Calculated properties

Q: What does HSE06 on r2SCAN geometries give for an O atom (neighbours Ga at 1.85 Å (which has 3 O), Zn at 2.02 Å (4 O), In at 2.03 Å (4 O); 3.4 Å from the defect) at an O vacancy (charge +1; the missing O was bonded to 2 In, 1 Ga and 1 Zn; nearest metals Ga at 1.8 Å, Zn at 2.3 Å, In at 2.4 Å, In at 3.1 Å and Ga at 3.7 Å) in low-density amorphous InGaZnO₄ (5.24 g/cm³) (remark: not checked against measurements; a learned potential made the glass; this form is never the stable one in HSE06)?
A: The contact hyperfine parameter for O-17 is -68.0 MHz, the principal value of A(¹⁷O) with the smallest magnitude is -59.1 MHz, the ¹⁷O HFC tensor principal value of intermediate magnitude is -60.3 MHz and the principal value of A(¹⁷O) with the largest magnitude is -84.5 MHz.